Computed values

Formula & Space group & System & Method & Remark & Result \\
\hline
AlHI2(a) → AlHI(a) + I(a) on the Al-terminated (110) face of Al3Ti & - & - & harmonic transition-state theory on r2SCAN+rVV10//rev-vdW-DF2 & the same calculation in rev-vdW-DF2 missed its lab check on barriers & log10 of the forward rate constant in s⁻¹ (200 °C) 9.5; log10 of the forward rate constant in s⁻¹ (300 °C) 10.0; log10 of the forward rate constant in s⁻¹ (400 °C) 10.4; log10 of the backward rate constant in s⁻¹ (300 °C, per site at unit coverages) 12.0; log10 of the reaction probability per collision from the gas (300 °C) 0.0 \\
bare Ru(0001) & - & reaction [C4H9S]* + HfCp2Cl2 → Cl* + [C4H9S]Hf(C5H5)2Cl (HfCp2Cl2 = dichlorobis(cyclopentadienyl)hafnium) at a full inhibitor layer of butanethiol (bound by BuSH → C4H9S* + ½ H2; 5.7 per nm²), less one molecule per cell,, 1.57 nm² cell, gas at 10 Pa & transition-state theory on rev-vdW-DF2//r2SCAN+rVV10 & not checked against measurements; a higher saddle may lie on the way; from a constrained structure, not a true saddle; with estimated vibrations & log10 of the rate constant of the reaction from the adsorbed state in s⁻¹ (250 °C) -20.6 \\
a Ge dangling bond (backed by two Ge and one Si) near the interface of SiO2 on relaxed Si0.25Ge0.75(001) & - & 0.5 Å into the Si0.25Ge0.75 from interface 2, total charge +1, reaction: Ge-H + H in a bond of the channel → bare Ge + H2 & HSE06 + transition-state theory with a kT/h prefactor & one path at one site in one model; the reactants have a lower arrangement; this method missed its lab check & log10 of the zero-point-corrected forward rate per second (at 125 °C) 1.6; log10 of the zero-point-corrected forward rate per second (at 400 °C) 6.4 \\
aqueous cleavage of the Ga-O bond of Ga(OH)2(H2O)-OSi(OH)3 (a cluster model of a silicate of Ga) by water & - & 3 further explicit waters, in pure water, hydrolysis & ωB97M-V/C-PCM//B3LYP-D4 & this method missed its lab check; no saddle was found, so a constrained structure stands in for it; includes the metal's uptake of water; the metal may hold too few waters; forms with a further bridge, which can be much lower, were left out & Gibbs energy of the transition state relative to the separated reactants (Ga-O breaks, 25 °C) 16.6 kJ/mol \\
neutral complex [Ba(C3H2O4)(H2O)6] in water & - & distorted dodecahedral, singlet, ligand bound by 2 carboxyl O; ligand, in any protonation state: malonate & ωB97M-V/SMD//B3LYP-D4 with no outer waters & - & lowest Wiberg bond order from Ba to the ligand's carboxyl O 0.03; highest Wiberg bond order from Ba to the ligand's carboxyl O 0.06; lowest Wiberg bond order from Ba to water 0.03; highest Wiberg bond order from Ba to water 0.04 \\
low-density non-crystalline InGaZnO4 (mass density 5.53 g/cm³) & - & O atom (neighbours Ga at 1.86 Å (which has 3 O), Zn at 2.04 Å (5 O), Zn at 2.05 Å (4 O), Zn at 2.06 Å (5 O); 2.8 Å from the defect) at an O vacancy (charge +1; the missing O was bonded to 2 In and 1 Ga; nearest metals Ga at 1.8 Å, In at 2.4 Å, In at 3.0 Å, Zn at 3.1 Å and In at 3.4 Å) & r²SCAN & a learned potential made the glass; it may ionize in a larger cell; this form is never the stable one in HSE06 & net s spin on the atom (in its PAW sphere) 0.009 electrons; net p spin on the atom (in its PAW sphere) 0.064 electrons \\
hydroxylated (-111) surface of monoclinic HfO2 with 2.3 terminal and 2.3 bridging OH groups per nm² & - & W atom (in F5W; bonded to 5 F, and to 2 O of the surface) of the adsorbed product of the step O-H* + WF6 → O-WF5* + HF, coverage 0.76 per nm² & r2SCAN on r2SCAN+rVV10 geometries & the product may have lower forms & Bader charge of W (ground state) 3.17 e \\
amorphous In-Ga-Zn oxide (In:Ga:Zn = 4:1:1) & - & O atom (bonded to 4 In; 3.60 Å from the defect) at an O vacancy (charge 0; the missing O was bonded to 3 In and 1 Zn; nearest metals In at 1.9 Å, In at 2.0 Å, In at 2.4 Å, Zn at 2.7 Å and Ga at 3.6 Å) & HSE06 on r2SCAN geometries & such values missed their lab check; a learned potential made the glass; it may ionize in a larger cell & quadrupole coupling C_Q of ¹⁷O 0.99 MHz \\
ZrO2 & Pca21 & W on Zr's site & DD-RSH-CAM & spin-orbit coupling matters here, and is left out; less sure for a partly filled d or f shell & transition level above valence band (+2/+1) 3.67 eV; transition level below conduction band (+2/+1) 2.80 eV; transition level above valence band (+1/0) 3.92 eV; transition level below conduction band (+1/0) 2.55 eV; transition level above valence band (0/-1) 5.13 eV; transition level below conduction band (0/-1) 1.33 eV \\
isolated system of one neutral lithium atom and one neutral xenon atom & - & lowest electronic state found, relative to the separate atoms & scalar-relativistic Hartree-Fock & not checked against measurements & interaction energy (0.35 Å apart) 954.6 eV; interaction energy (0.4 Å apart) 693.9 eV; interaction energy (0.45 Å apart) 521.8 eV; interaction energy (0.5 Å apart) 401.1 eV; interaction energy (0.6 Å apart) 244.3 eV; interaction energy (0.7 Å apart) 153.1 eV \\
the aqueous half-reaction [Ni(OH)(H2O)5]²⁺ + e⁻ ⇌ [Ni(OH)(H2O)5]⁺ & - & - & ωB97M-V/SMD//B3LYP-D4 with no outer waters and a literature proton hydration energy & this method missed its lab check; the method's mean absolute error on like measurements is 0.49 V; a ligand is largely a radical, so the oxidation state is only formal & standard reduction potential vs SHE 2.35 V \\
gaseous AlMe(NCO) & - & name: (isocyanato)(methyl)aluminium & ωB97M-V//ωB97X-D3(BJ) & not checked against measurements & vertical ionization energy 7.60 eV; adiabatic ionization energy 6.68 eV; vertical electron affinity 1.20 eV; adiabatic electron affinity 1.62 eV; anion vertical detachment energy 1.93 eV \\
cleavage of the Si–N bond of Si(OH)2-NH in cyclic Si(OH)2NH(SiH2NH)3, a cluster model for silicon nitride, by aqueous HF2⁻ & - & 3 further explicit waters, etchant at 1 mol/L, an alternative to the lowest path found, associative path & ωB97M-V/C-PCM//B3LYP-D4 & this method missed its lab check; ωB97M-V's Si-N barriers are far below those from measured etch rates & Gibbs energy barrier at 25 °C (largest rise from the reactants or any minimum reached first) 68.0 kJ/mol \\
rutile TiO2 with 1 Y_Ti and 1 H_i per 16-f.u. cell & - & lowest arrangement found, stress-free, space group P1, the ideal rutile cell's axes a ≤ b & LDA & the same calculation in r2SCAN+rVV10 missed its lab check; the rutile cell can't hold a distortion that may lower it; the cell is polar, so this may be a frozen ferroelectric's response; undoped rutile TiO2 comes out much too soft & soft-mode frequency along a 47 cm-1; soft-mode frequency along b 60 cm-1; soft-mode frequency along c 67 cm-1; soft-mode share of the ionic permittivity along a 0.11; soft-mode share of the ionic permittivity along b 0.23; soft-mode share of the ionic permittivity along c 0.12 \\
pristine molybdenum (110) substrate & - & Mo atom (in MoO2; bonded to 2 O, and to 4 Mo of the surface) of the adsorbed product of the step MoO2Cl* → MoO2* + Cl* (earlier: MoO2Cl2 dissociates at its bond to Cl), coverage 0.89 per nm² & RPBE ΔSCF on r2SCAN+rVV10 geometries & not checked against measurements; the product may have lower forms; less sure for a transition metal in a compound & core-level Mo 3d5/2 binding-energy shift (relative to Mo bonded to 2 O and 2 Cl in gaseous MoO2Cl2, after adding the adsorbate-free surface's work function) -6.81 eV \\
an O vacancy with added S near the interface of amorphous HfO2 on amorphous In2O3 & - & 2.0 Å into the amorphous HfO2 from interface 1 & TASK & one site in one model; one charge is only metastable; the same calculation in HSE06 missed its lab check & transition level above valence band of amorphous In2O3 (+4/+3) 2.09 eV \\
gas-phase reaction SbMe2(OSiMe3) → SbMe2 + OSiMe3 & - & - & a collision-limit estimate on CCSD(T)//PBE0-D3(BJ) & not checked against measurements & log10 of an upper bound on the high-pressure rate constant in s⁻¹ (200 °C) -21.6; log10 of an upper bound on the high-pressure rate constant in s⁻¹ (300 °C) -14.5; log10 of an upper bound on the high-pressure rate constant in s⁻¹ (400 °C) -9.5 \\
otherwise adsorbate-free Si(001)-2×1 at −1.5% in-plane strain & - & reaction SiH2Cl* → SiHCl* + H* (decomposition of an adsorbed fragment; the group's H moves to a surface Si atom that is three or more bonds from its site, and its Si atom bonds to a surface Si atom that is two bonds from its site) at the two atoms of one dimer (Si-SiH2Cl and Si-Cl), 2.29 nm² cell & r2SCAN+rVV10 & this method missed its lab check on barriers; a lower path may exist & activation barrier 1.55 eV; reverse barrier 2.44 eV \\
wurtzite GaN with In on 16.7% of the cation sites & - & (0001) film at -2% biaxial strain, one quasi-random Ga40In8N48 cell & r2SCAN+rVV10 & - & mean Bader charge of Ga 1.67 e; mean Bader charge of In 1.57 e; mean Bader charge of N -1.65 e \\
Al-site Cl in the Σ5 (310)/[001] symmetric tilt GB of NiAl with the CsCl structure & - & 1.29 solute atoms per nm² & LAK + Landauer transport & the same calculation in r2SCAN missed its lab check on pure metals' clean boundaries; may not be converged & specific resistance added to the clean boundary's 0.2 fΩ m²; specific resistance 0.795 fΩ m²; mean electron reflection probability 44.2 %; Landauer conductance per area 0.5565 ×10¹⁵ S/m² \\
CH(ads) on CoSi2(111) with Si termination and a precoverage of 13.5 Si/nm² & - & 1.12 nm² cell & rev-vdW-DF2 & - & shortest bond from adsorbate C to surface Si 1.92 Å; C-H bond length within the adsorbate 1.10 Å \\
the gas-phase dissociative ionization e⁻ + CH2NMe2 → NMe2⁺ + CH2 + 2 e⁻ & - & parent molecule: dimethylaminomethyl radical & CCSD(T)//ωB97X-D3(BJ) & not checked against measurements; a ground state's spin is unsure; the ion is taken intact, though it has a lower isomer & thermochemical threshold energy at 0 K 13.02 eV \\
HfZrO4 & P21 & W on Zr's site, an ordered alloy, with the pure elements as reservoirs & r2SCAN with HSE06 band edges & not checked against measurements & formation energy with Fermi level in mid gap 5.17 eV; most stable charge with Fermi level in mid gap 2 e \\
bixbyite In2O3 & - & Si incorporated on the In sublattice paired with a H interstitial defect (Si_In–H_i), charge +2, C1 symmetry, local vibrational mode: the 3rd highest of 7, a bend or wag of H across its bond to O & r²SCAN & - & isotope shift of the harmonic wavenumber (D in place of the defect's H) -250.9 cm-1; harmonic H/D wavenumber ratio (D in place of the defect's H) 1.365; isotope shift of the harmonic wavenumber (¹⁸O in place of ¹⁶O at an O 0.98 Å from the defect's H) -2.2 cm-1 \\